At the LDA level, TmZn (space group Pm-3m) shows an E$_{f}$ of -0.36 eV/atom.
According to rSCAN, monoclinic HfWZr$_{2}$S$_{8}$ (space group C2/m) (remark: doubtful: it includes the strain energy of another functional's geometry) has an E$_{f}$ of -1.47 eV/atom.
At the PBEsol level, tetragonal SrCaSn$_{2}$O$_{6}$ (space group P4/mmm) shows an E$_{f}$ of -2.25 eV/atom.
According to r²SCAN, monoclinic Pb$_{3}$HgS$_{2}$Se$_{2}$ (space group Cm) has an E$_{f}$ of -0.44 eV/atom.
According to PET-OMAD-S (machine-learned potential), orthorhombic ordered Ti$_{0.5}$Hf$_{0.5}$S$_{2}$ (space group Cmmm) has an E$_{f}$ of -1.35 eV/atom.
At the LDA level, Al3N2P (space group P3m1) shows an E$_{f}$ of -1.04 eV/atom.
At the PBE+D3(BJ) level, InGaSe2 (space group R3m) shows an E$_{f}$ of -0.49 eV/atom.
At the PBE level, Sc2VIr5C2 (space group P4/mbm) shows an E$_{f}$ of -0.23 eV/atom.
At the r²SCAN level, rhombohedral TiMoCN (space group R3m) shows an E$_{f}$ of -0.88 eV/atom.
At the LDA level, cubic Ga$_{3}$Te$_{4}$ (space group Fd$\bar{3}$m) shows an E$_{f}$ of -0.16 eV/atom.
According to MS2, trigonal Ti$_{3}$Mo$_{3}$C$_{2}$N$_{4}$ (space group P3m1) (remark: doubtful: it includes the strain energy of another functional's geometry) has an E$_{f}$ of -0.78 eV/atom.
According to r²SCAN, rhombohedral Ga$_{3}$B$_{2}$P$_{3}$Sb$_{2}$ (space group R3m) (remark: doubtful: it includes the strain energy of another functional's geometry) has an E$_{f}$ of -0.02 eV/atom.
In the lab, NaNbO3 (Pbcm) shows a formation enthalpy of -1315.9 kJ/mol (298 K). According to PBE, cubic sodium niobium oxide (remark: doubtful: it includes the strain energy of another functional's geometry) has an E$_{f}$ of -2.49 eV/atom.
According to PBE, rhombohedral KLiNb$_{2}$O$_{6}$ (space group R32) has an E$_{f}$ of -2.62 eV/atom.
According to SevenNet-0 (machine-learned potential), orthorhombic RuAgCuIn (space group Pmmm) has an E$_{f}$ of 0.16 eV/atom.
According to MACE-MPA-0 (machine-learned potential), trigonal MgZn$_{2}$O$_{3}$ (space group P3m1) has an E$_{f}$ of -1.97 eV/atom.
According to PBEsol, cubic FeNi$_{2}$O$_{4}$ (space group Fd$\bar{3}$m) (remark: doubtful: it includes the strain energy of another functional's geometry) has an E$_{f}$ of -0.92 eV/atom.
At the LDA level, MoWO5 (space group I4mm) (remark: doubtful: it includes the strain energy of another functional's geometry) shows an E$_{f}$ of -2.16 eV/atom.
According to LDA, hexagonal MoSSe (space group P$\bar{6}$m2) (P$\bar{6}$m2 chemical order, 5% hetero-pairs) (remark: doubtful: it includes the strain energy of another functional's geometry) has an E$_{f}$ of -0.90 eV/atom.
According to r2SCAN+rVV10, triclinic Re$_{2}$S$_{4}$Cl$_{5}$ (space group P1) has an E$_{f}$ of -0.56 eV/atom.
According to PET-OMat-S (machine-learned potential), tetragonal HfSi$_{5}$N$_{8}$ (space group I$\bar{4}$) has an E$_{f}$ of -1.05 eV/atom.
According to MACE-MPA-0 (machine-learned potential), Sc5AlN6 (space group R3) (remark: doubtful) has an E$_{f}$ of -1.73 eV/atom.
At the rSCAN level, orthorhombic ordered Ge$_{0.5}$Sn$_{0.5}$O$_{2}$ (space group Cmmm) (remark: doubtful: it includes the strain energy of another functional's geometry) shows an E$_{f}$ of -1.85 eV/atom.
According to revPBE, CrMnO4 (space group Cmmm) (remark: doubtful: it includes the strain energy of another functional's geometry) has an E$_{f}$ of -1.55 eV/atom.